| Compound | Space group | System | Theory | Remark | Result |
|---|---|---|---|---|---|
| In-Ga-Zn oxide (amorphous, 1:3:2 metal atomic ratio) | - | O atom (bonded to 1 In, 1 Ga and 2 Zn; 2.93 Å from the defect) at an O vacancy (charge 0; the missing O was bonded to 1 In and 2 Ga; nearest metals Ga at 1.6 Å, Ga at 1.8 Å, In at 2.5 Å, Ga at 3.0 Å and Zn at 3.2 Å) | DFT-r2SCAN | such values missed their lab check; a learned potential made the glass; the sign means little, as η is near 1 | quadrupole coupling C_Q of ¹⁷O 2.15 MHz; field-gradient asymmetry η 0.99 |
| Zn2SnO4 (P4122) with Si on 3.12% of the Zn sites (7.7×10²⁰ cm⁻³) | - | periodic array of neutral dopants, site beside 4 O, at the undoped r2SCAN lattice, site symmetry 2 | DFT-r2SCAN | not checked against measurements; another form is close in energy, and other methods may prefer it | mean nearest-neighbor distance of Si 1.669 Å; shortest nearest-neighbor distance of Si 1.660 Å; longest nearest-neighbor distance of Si 1.679 Å; displacement of Si from the lattice site 0.02 Å; mean nearest-neighbor distance of the replaced atom in the undoped host 1.994 Å; mean linear lattice strain if the cell were freed 0.138 % |
| reaction Al(hfac)(CH3)2* → Al(CH3)2* + hfac* on Al/Cu-terminated θ-CuAl2(101) | - | hfac: hexafluoroacetylacetonate | harmonic transition-state theory on r2SCAN+rVV10//rev-vdW-DF2 | the same calculation in rev-vdW-DF2 missed its lab check on barriers; no saddle, and the path may rise further | log10 of the forward rate constant in s⁻¹ (200 °C) 5.8; log10 of the forward rate constant in s⁻¹ (300 °C) 7.4; log10 of the forward rate constant in s⁻¹ (400 °C) 8.5; log10 of the reaction probability per collision from the gas (300 °C) 0.0 |
| SiH2I2* → SiH2I* + I* step on Si-terminated t-WSi2(112) at a CO precoverage of 9.6 nm⁻² | - | 1.24 nm² cell | harmonic transition-state theory on RPBE//rev-vdW-DF2 | the surface itself rearranges; the layer rearranges into a lower form than its reference; an adsorbed state may be short-lived; the layer has a lower arrangement that the search missed; the barrier may be too high, as the path starts above the reactants' lowest state; counts from the reactant's rearranged layer; the top may be too high, as its layer is in a higher form than the reactant's; the search may have missed a lower arrangement of the layer; may include a further rebuilding of the surface; the layer is metastable; only an estimate, as no saddle converged; the reactant is unbound in this method, so this means little | log10 of the forward rate constant in s⁻¹ (200 °C) -4.8; log10 of the forward rate constant in s⁻¹ (300 °C) -1.5; log10 of the forward rate constant in s⁻¹ (400 °C) 0.8 |
| aqueous [MoO(C2H6O7P2)(OH)(H2O)2] | - | distorted octahedral, doublet, ligand bound by 2 phosphoryl O, protonated at alcohol O and phosphoryl O ×2; ligand, in any protonation state: 1-hydroxyethane-1,1-diphosphonate | B3LYP-D4/C-PCM with no outer waters | - | shortest bond length from Mo to the ligand's phosphoryl O 1.993 Å; longest bond length from Mo to the ligand's phosphoryl O 2.155 Å; bond length from Mo to oxo 1.677 Å; bond length from Mo to hydroxide 1.944 Å; shortest bond length from Mo to water 2.152 Å; longest bond length from Mo to water 2.190 Å |
| wurtzite-type AlN with yttrium substituted on 33.3% of the cation sites | - | (0001) film at -1% biaxial strain, one quasi-random Al32Y16N48 cell, uniform polarization reversal through the layered hexagonal structure | HSE06 on r2SCAN+rVV10 geometries | - | calculated band gap (at the transition state) 2.98 eV |
| tetragonal Ru2Al3 intermetallic | I4/mmm | unsupported (101) film with a thickness of 0.66 nm, made, 11 atomic layers, both faces Al-terminated and cut 0.58 Å above the next Al layer | DFT-r2SCAN | not checked against measurements | excess energy over the bulk crystal (0 K, surplus atoms referred to Al metal) 0.458 eV/atom; excess energy per nominal surface area (0 K, surplus atoms referred to Al metal) 1.80 J/m² |
| bixbyite In2O3 | Ia-3 | vacancy of In next to a vacancy of O, on the In site with 6 O neighbours at a mean 2.19 Å, net spin 2 μB at charge +3 and 1 μB at charge +2 | DFT-r2SCAN | the same atoms are lower as another defect; one charge would lose its carrier to a band; the host also self-traps holes; from an extrapolated curve; such barriers missed their lab check, and real ones can be far lower | Marcus capture barrier (hole capture at charge +2) 0.34 eV |
| the reaction 9 Cu(P(CH3)3)(acac)(g) + 9 [Al(CH3)2Cl]2(g) → Cu9Al4(s) + 9 Al(acac)Cl2(g) + 5 Al(CH3)3(g) + 9 P(CH3)3(g) + 21 CH3(g) | - | acac: acetylacetonate | r2SCAN+rVV10//rev-vdW-DF2 | this method missed its lab check, putting depositions too far uphill | electronic reaction energy 22.55 eV; reaction free energy with each gas at 1 bar (200 °C) 2.74 eV; reaction free energy with each gas at 1 bar (300 °C) -0.81 eV; reaction free energy with each gas at 1 bar (400 °C) -4.30 eV |
| amorphous In-Ga-Zn oxide (In:Ga:Zn = 4:1:1) | - | Zn atom (bonded to 4 O; 3.94 Å from the defect) at an O vacancy (charge +2; the missing O was bonded to 2 In and 1 Ga; nearest metals In at 2.5 Å, Ga at 2.6 Å, In at 2.6 Å, In at 3.2 Å and In at 3.5 Å) | DFT-r2SCAN | such values missed their lab check; a learned potential made the glass | quadrupole coupling C_Q of ⁶⁷Zn 7.7 MHz; field-gradient asymmetry η 0.46 |
| hexagonal hafnium boride (HfB2) | P6/mmm | C interstitial, most stable site, C next to 2 B | DFT-r2SCAN | - | Bader charge of C -2.52 e; Bader volume of C 10.5 Å³ |
| SiH2Cl2 on the Si-terminated (110) surface of Mo3Si precovered with 17.0 O/nm² | - | 1.35 nm² cell | RPBE//rev-vdW-DF2 | the same calculation in rev-vdW-DF2 missed its lab check on clean surfaces; the surface itself rearranges; the layer rearranges into a lower form than its reference; it may split as it lands; the search may have missed a lower arrangement of the layer; may include a further rebuilding of the surface | adsorption energy (negative if bound) 0.14 eV |